DFT results

silyl-transfer reaction MoO2F2 + SiHCl3 → MoO2(SiCl3)F + HF in the gas phase by ωB97M-V//ωB97X-D3(BJ) (remark: not checked against measurements; a species has a lower, rearranged form) → reaction enthalpy at 298 K 117.9 kJ/mol, Gibbs energy of reaction at 100 °C and 1 bar 122.2 kJ/mol, Gibbs energy of reaction at 200 °C and 1 bar 124.3 kJ/mol, Gibbs energy of reaction at 300 °C and 1 bar 126.5 kJ/mol, Gibbs energy of reaction at 400 °C and 1 bar 128.8 kJ/mol
amorphous InGaZnO4 of low density (4.75 g/cm³), In atom (bonded to 5 O; 3.58 Å from the defect) at an O vacancy holding two H (charge +2; as one H on metal and a hydroxyl; the missing O was bonded to 2 In and 1 Ga; nearest metals Ga at 1.7 Å, In at 2.0 Å, In at 2.3 Å, In at 3.6 Å and Zn at 4.6 Å) by DFT (r2SCAN) (remark: not checked against measurements; a learned potential made the glass; without the cell's charged background, about 0.2 eV higher per unit of positive charge; with the core hole its sign may differ) → initial-state In 1s binding-energy shift (relative to its element's mean in the defect-free film) 0.05 eV, initial-state In 1s binding-energy shift (relative to the same atom without the defect) 0.02 eV
reaction dmpd* → CH3C(CH)CHC(CH2)CH3* + H* on Ru(10-15), dmpd: 2,4-dimethylpentadienyl by r²SCAN+rVV10//rev-vdW-DF2 (remark: the same calculation in rev-vdW-DF2 missed its lab check) → activation barrier from the adsorbed reactant 0.82 eV
amorphous SiO2 with 4.1 OH per nm², reaction C3H9OSi* + H* → C3H10OSi at a full inhibitor layer of hexamethyldisilazane (bound by SiMe3(NHSiMe3) + H* → SiC3H9* + SiC3H11N; 2.8 per nm²), 1.45 nm² cell by optB88-vdW//r²SCAN+rVV10 (remark: r2SCAN+rVV10 missed its lab check on layers' densities and losses; a lower path may exist; an unconfirmed saddle; one patch of a glass that a learned potential made; the slab has a lower form) → activation barrier 1.46 eV